Calculated properties

[r²SCAN] ScInO3 (space group R32, #155): effective mass of electrons = 0.37 m_0
[GGA-PBE] La2YTaO7 (space group Cmmm, #65) (remark: doubtful): effective mass of electrons = 0.74 m_0
[GGA-PBEsol] HfZrSe4, ultrathin sheet, biaxial strain ε_∥ = +3% (remark: doubtful): effective mass of electrons = 0.35 m_0
[r²SCAN] WSSe (space group P-6m2), +2% biaxial strain in the (0001) plane, other dimensions held: effective mass of electrons = 0.42 m_0